Computed values

formula & symmetry & system & theory & remark & result \\
\hline
cubic Y2O3 & Ia-3 & Si_Y center, yttrium site having 6 oxygen neighbours, mean distance 2.28 Å, excess of spin-up over spin-down worth 1 μB at charge 0 and 0 μB at charge -1, charge -1 relaxed to a metastable form & DD-r2SCAN & one charge is never the lowest (negative U); the host itself traps this carrier about as well & E(0/-) - E_VBM 6.43 eV; E_CBM - E(0/-) 0.38 eV \\
Ga3AlP4 & P-43m & K on Ga's site, an ordered alloy & DD-RSH-CAM & - & E(+/0) - E_VBM 0.33 eV; E_CBM - E(+/0) 2.05 eV; E(0/-) - E_VBM 0.93 eV; E_CBM - E(0/-) 1.45 eV; E(-/2-) - E_VBM 1.26 eV; E_CBM - E(-/2-) 1.11 eV \\
cubic BAs & F-43m & Cu on B's site, in its lowest form at each charge & DFT-HSE06 & the spin is unsure; not checked against measurements & E(0/-) - E_VBM 0.44 eV; pressure coefficient of the (0/-1) charge transition level with respect to the valence band edge 0 meV/GPa; linear pressure coefficient of E_CBM − ε(0/-1) -6 meV/GPa \\
theta-Al2O3 & C2/m & Hf on Al's site, on the Al site with 6 O neighbours at a mean 1.93 Å, net spin 1 μB at charge 0 and 0 μB at charge -1 & DFT-r2SCAN & this method missed its lab check & E(0/-) - E_VBM 5.04 eV; E_CBM - E(0/-) 0.53 eV \\
Aurivillius-phase SrBi2Ta2O9 & Cmc21 & As on Ta's site & r2SCAN with HSE06 band edges + a polaron self-interaction correction & the host's gap is unsure; the carriers probably lie mostly on the host's atoms & E(+/0) - E_VBM 0.78 eV; E_CBM - E(+/0) 2.99 eV \\
extra Y atom in amorphous fluorosilicate glass (SiOF) with 7% F & - & ensemble mean over amorphous models, lowest-energy site in each & HSE06 on r2SCAN geometries & not checked against measurements; the glass is a bond-switching model; charge or spin leaves the guest in some cells & E(+/0) - E_VBM 6.08 eV \\
ζ-Nb2O5 & - & Pt_Nb center & DFT-HSE06 & spin-orbit coupling matters here, and is left out; less sure for a partly filled d or f shell; a lower state may be missing; a charge may not be stable; the host's gap is unsure & E(-/2-) - E_VBM 3.51 eV; E_CBM - E(-/2-) 0.57 eV; E(2-/3-) - E_VBM 3.58 eV; E_CBM - E(2-/3-) 0.50 eV \\
orthorhombic Si2N2O & Cmc21 & vanadium substituting for Si, overall spin moment 2 μB when the defect charge is -1, 3 μB when it is -2 & HISS & this method missed its lab check & E(-/2-) - E_VBM 6.66 eV; E_CBM - E(-/2-) 0.77 eV \\
luzonite Ga0.75Al0.25As & - & Au_Al center, chemically ordered alloy & G0W0@r2SCAN + r2SCAN relaxation energies & spin-orbit coupling matters here, and is left out; less sure for a partly filled d or f shell; not converged with the cell's size; not checked against measurements & E(-/2-) - E_VBM 0.89 eV \\
rhombohedral ordered PbZr0.5Ti0.5O3 & R3m & Ag_Ti center & r2SCAN with HSE06 band edges & less sure for a partly filled d or f shell; a charge may not be stable; the host's gap is unsure & E(0/-) - E_VBM 0.75 eV; E_CBM - E(0/-) 3.13 eV; E(-/2-) - E_VBM 1.41 eV; E_CBM - E(-/2-) 2.47 eV; E(2-/3-) - E_VBM 1.62 eV; E_CBM - E(2-/3-) 2.26 eV \\
4H-SiC & P63mc & P_C-Be_Si pair, energetically preferred configuration in each charge state & HSEsol & not checked against measurements & E(0/-) - E_VBM 0.77 eV; pressure coefficient of the (0/-1) charge transition level with respect to the valence band edge 9 meV/GPa; linear pressure coefficient of E_CBM − ε(0/-1) -6 meV/GPa \\
ordered Hf0.5Zr0.5O2 & Pc & La_Zr-C_O pair, ordered phase of the alloy, minimum-energy defect configuration at each q & DD-r2SCAN & its two charges lie on unlike sites or axes; not checked against measurements & E(0/-) - E_VBM 3.76 eV; pressure coefficient of the (0/-1) charge transition level with respect to the valence band edge 6 meV/GPa; linear pressure coefficient of E_CBM − ε(0/-1) 8 meV/GPa \\